With PBEsol, we obtain for an adsorbed Mg monomer at a type-B step (triangular microfacet) on Ti(0001) (remark: the same calculation in r2SCAN+rVV10 missed its lab check on barriers; the program warned about an electronic state) a barrier for descending the step by a hop, from its upper edge of 0.827 eV and a barrier for descending the step by exchange, from its upper edge of 0.588 eV.